DFT results

1. Cu8Ge [#139]: r²SCAN ratio of the second-greatest to the greatest of the three principal plasma energies 0.91, share of sunlight that a flat surface absorbs 21 %, transmittance of daylight through a film 10 nm thick 40 %, plasmonic quality −ε1/ε2 at 633 nm 1.94, reflectance at 633 nm 80 %, contrast of the reflectance between polarisations at 633 nm 0 points
2. ThPt2Ge2 [#129]: r²SCAN ratio of the second-greatest to the greatest of the three principal plasma energies 1, share of sunlight that a flat surface absorbs 47 %, transmittance of daylight through a film 10 nm thick 29 %, plasmonic quality −ε1/ε2 at 633 nm 0.00, reflectance at 633 nm 49 %, contrast of the reflectance between polarisations at 633 nm 1 points
3. Sc3Cu4Si4 [#71]: r²SCAN ratio of the second-greatest to the greatest of the three principal plasma energies 0.82, share of sunlight that a flat surface absorbs 49 %, transmittance of daylight through a film 10 nm thick 21 %, plasmonic quality −ε1/ε2 at 633 nm 0.00, reflectance at 633 nm 50 %, contrast of the reflectance between polarisations at 633 nm 4 points
4. Mn4Co5Ga [#123]: r²SCAN ratio of the second-greatest to the greatest of the three principal plasma energies 1, share of sunlight that a flat surface absorbs 44 %, transmittance of daylight through a film 10 nm thick 24 %, plasmonic quality −ε1/ε2 at 300 nm 0.27, reflectance at 300 nm 56 %, contrast of the reflectance between polarisations at 300 nm 0 points
5. Sc3Ga4 [#71]: r2SCAN+rVV10 ratio of the second-greatest to the greatest of the three principal plasma energies 0.67, share of sunlight that a flat surface absorbs 45 %, transmittance of daylight through a film 10 nm thick 28 %, plasmonic quality −ε1/ε2 at 633 nm 0.00, reflectance at 633 nm 51 %, contrast of the reflectance between polarisations at 633 nm 9 points
6. ThCu2Sn2 [#129]: r²SCAN ratio of the second-greatest to the greatest of the three principal plasma energies 1, share of sunlight that a flat surface absorbs 41 %, transmittance of daylight through a film 10 nm thick 20 %, plasmonic quality −ε1/ε2 at 633 nm 0.00, reflectance at 633 nm 56 %, contrast of the reflectance between polarisations at 633 nm 4 points
7. LiCu3Ge [#11]: r²SCAN ratio of the second-greatest to the greatest of the three principal plasma energies 0.89, share of sunlight that a flat surface absorbs 34 %, transmittance of daylight through a film 10 nm thick 34 %, plasmonic quality −ε1/ε2 at 633 nm 0.78, reflectance at 633 nm 66 %, contrast of the reflectance between polarisations at 633 nm 9 points
8. CaZn2 [#194]: r²SCAN ratio of the second-greatest to the greatest of the three principal plasma energies 1, share of sunlight that a flat surface absorbs 30 %, transmittance of daylight through a film 10 nm thick 23.7 %, plasmonic quality −ε1/ε2 at 555 nm 0.62, reflectance at 555 nm 67 %, contrast of the reflectance between polarisations at 555 nm 2 points
9. In8S [I4/mmm]: r²SCAN ratio of the second-greatest to the greatest of the three principal plasma energies 0.86, share of sunlight that a flat surface absorbs 20 %, transmittance of daylight through a film 200 nm thick 0.00 %, plasmonic quality −ε1/ε2 at 555 nm 1.24, reflectance at 555 nm 78 %, contrast of the reflectance between polarisations at 555 nm 13 points
10. Mn2Pd5Zn [#55]: r²SCAN ratio of the second-greatest to the greatest of the three principal plasma energies 0.96, share of sunlight that a flat surface absorbs 40 %, transmittance of daylight through a film 200 nm thick 0.00 %, plasmonic quality −ε1/ε2 at 555 nm 0.10, reflectance at 555 nm 59 %, contrast of the reflectance between polarisations at 555 nm 3 points
11. DyNi2In [#51]: r2SCAN+rVV10 ratio of the second-greatest to the greatest of the three principal plasma energies 0.95, share of sunlight that a flat surface absorbs 39 %, transmittance of daylight through a film 200 nm thick 0.00 %, plasmonic quality −ε1/ε2 at 555 nm 0.14, reflectance at 555 nm 54 %, contrast of the reflectance between polarisations at 555 nm 8 points
12. Ta3S2 [Aem2]: r²SCAN (remark: only rough, in a semimetal) ratio of the second-greatest to the greatest of the three principal plasma energies 0.89
13. Sr3Mg2Sb4 [#12]: r2SCAN+rVV10 (remark: only rough, in a semimetal) ratio of the second-greatest to the greatest of the three principal plasma energies 0.79
14. Li3YIn4 [#229]: r2SCAN+rVV10 ratio of the second-greatest to the greatest of the three principal plasma energies 1, share of sunlight that a flat surface absorbs 31 %, plasmonic quality −ε1/ε2 at 300 nm 1.12
15. Mg2ZrSn [#123]: r²SCAN ratio of the second-greatest to the greatest of the three principal plasma energies 1, share of sunlight that a flat surface absorbs 48 %, transmittance of daylight through a film 10 nm thick 31 %, plasmonic quality −ε1/ε2 at 633 nm 0.00, reflectance at 633 nm 51 %, contrast of the reflectance between polarisations at 633 nm 15 points
16. FeCo5 [#65]: r²SCAN ratio of the second-greatest to the greatest of the three principal plasma energies 0.99, share of sunlight that a flat surface absorbs 31 %, transmittance of daylight through a film 10 nm thick 20 %, plasmonic quality −ε1/ε2 at 633 nm 0.34, reflectance at 633 nm 63 %, contrast of the reflectance between polarisations at 633 nm 2 points